compound; space group; case; method; remark; result
interstitially incorporated Zr in amorphous Ir45Ta55; -; initially placed in the largest voids and relaxed, averaged over sites; DFT (r2SCAN); "not checked against measurements; a learned potential made the glass"; "solution energy (against bulk Zr) 0.40 eV; solution energy at the easiest hop's saddle (against bulk Zr) 1.94 eV"
La2Hf2O7 with an amorphous structure; -; one H2O molecule, at the minimum-energy site of one simulation cell, centre 2.39 Å from the closest atom of the guest-free glass, closest contact H···O = 1.41 Å; rev-vdW-DF2 on r²SCAN+rVV10 geometries; "not checked against measurements; a learned potential made the glass; for the intact gas, which may also react with the glass; a lower site may be missing"; solution energy (from the free gas, negative if bound) -0.35 eV
TiB2; P6/mmm; interstitial iron atom (Fe_i); RPBE on r²SCAN geometries; "not checked against measurements; may not be converged with the cell's size"; solution energy (against bulk Fe) 7.51 eV
interstitially incorporated In in amorphous LaAlO3; -; charge q = +1, EF − E_VBM = Eg/2, mean of the per-cell minimum-energy sites; DD-PBE0 on r²SCAN geometries; "not checked against measurements; a learned potential made the glass"; solution energy (against a free In atom) -1.17 eV
TaTiN2; I41/amd; indium-for-titanium substitution (In_Ti), alloy with ordered site occupancies; PBEsol on r²SCAN geometries; not checked against measurements; solution energy (against bulk In and bulk Ti) 5.99 eV
V2N; P-31m; zinc-for-vanadium substitution (Zn_V), chemical potentials bounded by the elemental phases or spontaneous vacancy formation, competing compounds not considered; optB86b-vdW on r²SCAN geometries; not checked against measurements; "solution energy (V-rich, Zn from bulk Zn) 2.68 eV; solution energy (N-rich, Zn from bulk Zn) 1.04 eV"
GeSe2 with an amorphous structure; -; one HCl molecule, at the minimum-energy site of one simulation cell, centre 3.3 Å from the closest atom of the guest-free glass, closest contact H···Se = 2.26 Å; r²SCAN+rVV10; "not checked against measurements; a learned potential made the glass"; "solution energy (from the free gas, negative if bound) -0.45 eV; zero-point correction to the solution energy 0.03 eV"
TiSi; Pnma; Os on Ti's site; DFT (r2SCAN); not checked against measurements; solution energy (against bulk Os and bulk Ti) 2.14 eV
Mo3Si; Pm-3n; lanthanum-for-silicon substitution (La_Si); PBEsol on r²SCAN geometries; not checked against measurements; solution energy (against bulk La and bulk Si) 6.33 eV
Ni2Si; Pnma; iridium-for-silicon substitution (Ir_Si), chemical potentials bounded by the elemental phases or spontaneous vacancy formation, competing compounds not considered; RPBE on r²SCAN geometries; not checked against measurements; "solution energy (Ni-rich, Ir from bulk Ir) 0.86 eV; solution energy (Si-rich, Ir from bulk Ir) 2.40 eV"
Y2Si2O7 with an amorphous structure; -; one N2 molecule, at the minimum-energy site of one simulation cell, centre 2.34 Å from the closest atom of the guest-free glass, closest contact N···O = 2.45 Å; rev-vdW-DF2 on r²SCAN+rVV10 geometries; "not checked against measurements; a learned potential made the glass"; solution energy (from the free gas, negative if bound) 0.61 eV
W2C; P-31m; interstitial sodium atom (Na_i); DFT (r2SCAN); not checked against measurements; solution energy (against bulk Na) 6.27 eV
interstitially incorporated La in amorphous ZrSiO4; -; charge q = +2, EF − E_VBM = Eg/2, mean of the per-cell minimum-energy sites; HSE06 on r²SCAN geometries; "not checked against measurements; a learned potential made the glass; charge or spin leaves the guest in some cells"; solution energy (against a free La atom) -8.76 eV
HfB2; P6/mmm; interstitial titanium atom (Ti_i); PBEsol on r²SCAN geometries; "not checked against measurements; may not be converged with the cell's size; it pushes an atom of B off its site"; solution energy (against bulk Ti) 12.38 eV
TiSi2O6 with an amorphous structure; -; one CO2 molecule, at the minimum-energy site of one simulation cell, centre 3.13 Å from the closest atom of the guest-free glass, closest contact O···Ti = 2.54 Å; r²SCAN on r²SCAN+rVV10 geometries; "not checked against measurements; a learned potential made the glass; for the intact gas, which may also react with the glass"; solution energy (from the free gas, negative if bound) -0.31 eV
VN; P-6m2; rhodium-for-nitrogen substitution (Rh_N), chemical potentials bounded by the elemental phases or spontaneous vacancy formation, competing compounds not considered; PBEsol on r²SCAN geometries; "not checked against measurements; may not be converged with the cell's size"; "solution energy (V-rich, Rh from bulk Rh) 6.80 eV; solution energy (N-rich, Rh from bulk Rh) 9.56 eV"